crystal & symmetry & theory & formation energy from the elements [eV/atom] \\
\hline
NaAlSnTe$_{2}$Se$_{2}$ & No. 5 & DFT-LDA & -0.55 \\
ordered Ga$_{1.5}$Al$_{0.5}$NSb & No. 160 & DFT (PBEsol) & -0.15 \\